DFT results

r2SCAN meta-GGA gives W3SiGe5 [C2] an average distance between Si and its 10 nearest neighbours of 2.694 Å and an average distance between Ge and its 10 nearest neighbours of 2.710 Å.